Computed values

r2SCAN+rVV10 predicts that Sr2TeSe (No. 160) has a volume of 33.9 Å³ per atom.
r2SCAN+U gives NiLiSi4O10 (No. 13) a volume of 13.7 Å³ per atom.
r²SCAN gives MnCoZn2 (I4/mmm) a volume of 12.8 Å³ per atom.
r2SCAN+rVV10 gives YbRb2Te2 (No. 72) a volume of 44.6 Å³ per atom.
r²SCAN gives KBS4O14 (No. 9) a volume of 14.6 Å³ per atom.
r²SCAN predicts that Sc4As2TeSe (P2/m) has a volume of 21.8 Å³ per atom.
r²SCAN gives Ca2Al3Si4 (Cmc21) a volume of 18.6 Å³ per atom.
r²SCAN predicts that PtIrYGe2 (No. 129) has a volume of 18.1 Å³ per atom.
r²SCAN predicts that NiY8Se4S3 (No. 166) has a volume of 22.9 Å³ per atom.
r2SCAN+rVV10 predicts that CrGeOS (No. 44) has a volume of 16.9 Å³ per atom.
r²SCAN gives Ni2SrGe (No. 166) a volume of 19.0 Å³ per atom.
r²SCAN predicts that Bi2MnZr3Sc3 (No. 189) has a volume of 23.4 Å³ per atom.
r²SCAN predicts that MgH2Se2O6 (No. 14) has a volume of 12.1 Å³ per atom.
r²SCAN predicts that InAgCa2 (No. 225) has a volume of 26.8 Å³ per atom.
r²SCAN gives Pa2PbF11 (No. 72) a volume of 18.9 Å³ per atom.
r2SCAN+rVV10 gives CsK2PuI6 (R3) a volume of 49.7 Å³ per atom.